{"compound": "VSiC2", "space_group": "P3m1", "system": "Bi substituting for Si (site 2 of 3), 1 in 12", "method": "r²SCAN", "ΔE_sub [eV]": 4.07}
{"compound": "ScFe₂Al₄", "space_group": "I4/mmm", "system": "Zn_Al defect, 1 in 16", "method": "r²SCAN+rVV10", "remark": "doubtful: it includes the strain energy of another functional's geometry", "ΔE_sub [eV]": 0.22}
{"compound": "ZrTiSn₂S₈", "space_group": "P2/m", "system": "Te_S defect (next to 2 Sn and 1 Zr), 1 in 16", "method": "rVV10", "ΔE_sub [eV]": 0.94}
{"compound": "Ti₁₀Ge₇", "space_group": "P3̄1m", "system": "vanadium substituting for titanium (site 2 of 3), 1 in 20", "method": "HSE06", "ΔE_sub [eV]": 0.24}
{"compound": "ordered Sc₀.₅Al₀.₅N", "space_group": "Pmc2₁", "system": "Hg_Al defect, 1 in 8", "method": "HSE06", "remark": "doubtful: it includes the strain energy of another functional's geometry", "ΔE_sub [eV]": 6.63}
{"compound": "Y₂Hf₃Zn₂", "space_group": "R3m", "system": "Ga_Zn defect (next to 4 Hf, 4 Y and 3 Zn), 1 in 8", "method": "r²SCAN", "ΔE_sub [eV]": -0.47}
{"compound": "TiSiC₂", "space_group": "P3m1", "system": "Al_Si defect, 1 in 9", "method": "LDA", "remark": "doubtful: it includes the strain energy of another functional's geometry", "ΔE_sub [eV]": 1.09}
{"compound": "wurtz-stannite MgCu₂SiS₄", "system": "W_Cu defect, 1 in 8", "method": "mBEEF", "remark": "doubtful: it includes the strain energy of another functional's geometry", "ΔE_sub [eV]": 5.44}
{"compound": "D022 VPt3", "space_group": "I4/mmm", "system": "Ni substituting for Pt (site 1 of 2), 1 in 24", "method": "r²SCAN+rVV10", "remark": "doubtful", "ΔE_sub [eV]": 0.16}
{"compound": "Sn₅BiSe₆", "space_group": "C2/m", "system": "Pb_Sn defect (site 3 of 3), 1 in 20", "method": "PET-OMat-S (machine-learned potential)", "ΔE_sub [eV]": -0.24}
{"compound": "Y₂BiTe", "space_group": "R3̄m", "system": "I_Te defect, 1 in 7", "method": "PBEsol", "ΔE_sub [eV]": 1.04}
{"compound": "Cu2InMnSe4", "space_group": "I-42m", "system": "Co substituting for Mn, 1 in 4", "method": "r²SCAN+rVV10", "remark": "doubtful: it includes the strain energy of another functional's geometry", "ΔE_sub [eV]": 1.25}